{"compound": "monoclinic HfO2", "system": "Si-for-Hf substitution adjacent to a Nb-for-Hf substitution, charge -2, spin 1/2, about C1 symmetry, nucleus: Nb with 7 O at 2.09 to 2.30 Å, part of the defect and with the most spin", "method": "DD-PBE0 on HSE06 geometries", "remark": "transition-metal guests' couplings missed their lab check; may be spin-contaminated; the orbital term is left out, and may be large", "dipolar ⁹³Nb hyperfine coupling T (A∥ = A_iso + 2T) [MHz]": 56.2}
{"compound": "m-O2Zr", "system": "F interstitial adjacent to a Nb-for-Zr substitution, charge -1, spin 1/2, about C1 symmetry, nucleus: Nb with 7 O at 1.97 to 2.39 Å, part of the defect and with the most spin", "method": "r2SCAN on HSE06 geometries", "remark": "transition-metal guests' couplings missed their lab check; the orbital term is left out, and may be large; in a test radical the isotropic part was over 25% off the all-electron value", "dipolar ⁹³Nb hyperfine coupling T (A∥ = A_iso + 2T) [MHz]": -85.2}